| Compound | Space group | System | Functional | Remark | Work function [eV] |
|---|---|---|---|---|---|
| FeCr2S4 (iron chromium sulfide) | C2/m, no. 12 | (001) surface plane, 10.2 Å thin film | r²SCAN | doubtful: the result may have an error that comes from the set-up or the analysis | 5.14 |